DFT results

Y2Zn2In in P4/mbm was studied in HSE06 hybrid DFT (remark: doubtful), where its density of states within about 0.2 eV of the Fermi level equals 0.590 states/eV per atom.
TaRuPd4 in F-43m was studied in MS-B86bl, where its density of states within about 0.2 eV of the Fermi level equals 0.625 states/eV per atom, its spin polarisation near the Fermi level equals 21.43 % and its largest spin moment on one atom equals 1.076 μB.
Cs2LiMnCl6 in Fm-3m was studied in r2SCAN meta-GGA, where its density of states within about 0.2 eV of the Fermi level equals 0.344 states/eV per atom, its spin polarisation near the Fermi level equals 100 % and its largest spin moment on one atom equals 3.917 μB.
Within PBEsol+SOC, HfNbAg in I4mm (on the lattice of HfZrAg) is found to have a density of states within about 0.2 eV of the Fermi level of 1.441 states/eV per atom.
RuPt3Al4 in P4/mmm was studied in HSE12s, where its density of states within about 0.2 eV of the Fermi level equals 0.199 states/eV per atom, its shear modulus (Hill average) equals 89.50 GPa, its Young's modulus (Hill average) equals 235.8 GPa, its elastic constant C11 equals 334.0 GPa, its elastic constant C12 equals 143.8 GPa and its elastic constant C13 equals 177.5 GPa.
Within r2SCAN meta-GGA, Mn4CoIr3 in I4/mmm is found to have a density of states within about 0.2 eV of the Fermi level of 0.620 states/eV per atom, a spin polarisation near the Fermi level of 90.21 %, a largest spin moment on one atom of 3.521 μB and an orbital moment of the most magnetic element of 0.069 μB.
Within vdW-DF-cx, W4Ir2PtAg in Pmm2 is found to have a density of states within about 0.2 eV of the Fermi level of 0.533 states/eV per atom.
Au2Ag2Ga in P4/mbm was studied in SG4, where its density of states within about 0.2 eV of the Fermi level equals 0.320 states/eV per atom and its energy relative to the C2/c structure equals 96.47 meV/atom.
Mn2Co3Ge in P-3m1 was studied in PBEsol+SOC, where its density of states within about 0.2 eV of the Fermi level equals 0.362 states/eV per atom, its largest spin moment on one atom equals 2.936 μB and its largest orbital moment on one atom, in size equals 0.032 μB.
Within GGA-PBEsol, Nb5Sn in Cmmm is found to have a density of states within about 0.2 eV of the Fermi level of 0.868 states/eV per atom, a shear modulus (Hill average) of 53.38 GPa, a Young's modulus (Hill average) of 145.3 GPa, a Poisson's ratio (Hill average) of 0.362, a longitudinal speed of sound in a polycrystal of 5.242 km/s and a transverse speed of sound in a polycrystal of 2.441 km/s.
Nb4PbGaC2 in P-6m2 was studied in v2-sregTM, where its density of states within about 0.2 eV of the Fermi level equals 0.463 states/eV per atom.
Within mBEEF, TiIr3SiGe in P-6m2 is found to have a density of states within about 0.2 eV of the Fermi level of 0.790 states/eV per atom.
Within HSE06 hybrid DFT, Sc4Ni3In in R-3m is found to have a density of states within about 0.2 eV of the Fermi level of 0.471 states/eV per atom, a shear modulus (Hill average) of 38.36 GPa, a Young's modulus (Hill average) of 102.1 GPa, an elastic constant C11 of 149.1 GPa, an elastic constant C12 of 87.48 GPa and an elastic constant C13 of 66.54 GPa.
Nb2Se in P4/nmm (+1% biaxial strain in the (001) plane) was studied in HSE06+D3(BJ), where its density of states within about 0.2 eV of the Fermi level equals 0.426 states/eV per atom, its energy relative to the unstrained cell equals 4.046 meV/atom and its mean in-plane stress, positive in tension equals 3.987 GPa.
CaFe2C2 in I4/mmm (at 2 GPa) was studied in GGA-PBEsol, where its density of states within about 0.2 eV of the Fermi level equals 0.535 states/eV per atom.
ordered Sn0.6Si0.4 in R-3m (+2% biaxial strain in the (0001) plane, other dimensions held) was studied in r2SCAN meta-GGA, where its density of states within about 0.2 eV of the Fermi level equals 0.029 states/eV per atom, its energy relative to the unstrained cell equals 9.658 meV/atom and its mean in-plane stress, positive in tension equals 2.593 GPa.